Computed values

PBEsol+SOC predicts that arsenic at the oxygen position (AsO) (3-fold site) in M-type yttrium tantalate (1 out of 16) (remark: doubtful: differences from other cells or methods may come from unequal k-meshes, smearings or other settings) has a maximum site-projected spin moment of 0.239 μB.
HSE predicts that molybdenum at the cadmium position (MoCd) in stannite-type Cu₂CdGeTe₄ (1 out of 5) has a maximum site-projected spin moment of 1.452 μB.
HSE predicts that monoclinic Pb₂RuBiO₆ (P2₁/c) (remark: not the ground state) has a maximum site-projected spin moment of 1.800 μB.
GGA-PBEsol predicts that rhombohedral Na₃CrH₆ (R-3) has a maximum site-projected spin moment of 2.192 μB.